First-principles data

[r²SCAN] MnAl (Pmma, no. 51): ΔE_f = -0.31 eV atom⁻¹; vs measured: MnAl (phase not stated): formation enthalpy -43.4 kJ/mol
[r²SCAN] PtAu2Cu3 (C2/m, no. 12), neutral Cu monovacancy (next to 6 Au, 4 Cu and 2 Pt), 36-atom supercell, referenced to the pure elements: E_f = 0.75 eV